First-principles data

Crystal  Space group  System  Functional  Remark  Result
LiTiNO  Pmmn, No. 59  neutral Vac_O defect, 32-atom supercell, elemental reference states  HSE06  doubtful: it includes the strain energy of another functional's geometry  defect formation energy 6.0 eV
ScCoBN  P4/nmm, No. 129  -  PBEsol  -  lowest optical phonon at the zone centre (negative if imaginary) 156.7 cm⁻¹
Lu2MoO6  I-42m  (101) surface, 3.9 Å film  WC  -  ionization potential 6.5 eV
Ti2NbRh3  P4/mmm  -  HSEsol+SOC  -  density of states within about 0.2 eV of the Fermi level 0.755 states/eV per atom
LaAuS₂  Pc, No. 7  As_S defect (next to 2 Au), 1 out of 16  vdW-DF  doubtful: it includes the strain energy of another functional's geometry  substitution energy 2.0 eV
RuGeSi  P4/nmm, No. 129  -  mBEEF  -  calculated band gap 0.0 eV
CoPSe(100)  P2₁/c, No. 14  5.5 Å thick  BEEF-vdW  doubtful: it includes the strain energy of another functional's geometry  surface energy 0.5 J/m²
ordered GeS₀.₃₇₅Se₀.₅Te₀.₁₂₅  Pm, No. 6  -  r²SCANh  -  calculated widest gap near the Fermi level 1.466 eV; calculated gap between filled and empty levels 1.466 eV